DFT results

Within PBEsol, a (311)-cut slab of YbAl3 (about 8 Å thick, with gallium in place of the outermost aluminum) is found to have an average nearest-neighbor distance ⟨d_NN⟩ of 2.757 angstrom, a thickness t measured between outermost atomic centres of 6.746 angstrom and a nearest-neighbor distance between a substituted site and the rest of the film of 2.655 angstrom.

CsHBr2 (I4/mcm) was studied in PBEsol, where its E_form equals -1.20 eV per atom.